Computed values

crystal; symmetry; case; method; result; lab value
antiperovskite Ti3InN; -; (001) in-plane biaxial strain of +2%; r²SCAN; "density 6.102 g/cm3; mean nearest-neighbour distance 2.256 angstrom; shortest Ti nearest-neighbour distance 2.032 angstrom; maximum distance from Ti to its first-shell neighbors 2.136 angstrom; perpendicular strain ε_⊥ along the (001) normal -2.977 %"; unstrained Ti3InN (cubic, Pm-3m): density 6.15 g/cm³ (X-ray density)
Mn3Si (trimanganese silicide); Pm-3n, No. 223; alternating spin-up and spin-down (111) planes; PBEsol; "density 7.463 g/cm3; mean nearest-neighbour distance 2.269 angstrom"; Mn3Si (cubic, Fm-3m): density 6.6 g/cm³